Calculated properties

- amorphous Si3N4 with NH2 and NH surface densities of 4.3 and 4.3 nm⁻², etch step (*N)2(*NH)Si(NH2) + HF(g) + NH3(g) → (*N)2SiF(NH2)···*NH2 + NH3(g) (HF adding across the Si-N back bond (to *NH), with NH3 as the proton's relay), Si with initial-state bonds to N at 1.71, 1.71, 1.81 and 1.85 Å, in a 1.16 nm² cell: r2SCAN+rVV10 (remark: a proton is already shared or passed in the adsorbed state; one patch of a glass that a learned potential made; one site of one small amorphous model; the surface is metastable, as it has a lower form) ZPE correction to the coadsorption energy of both molecules before reaction 0.20 eV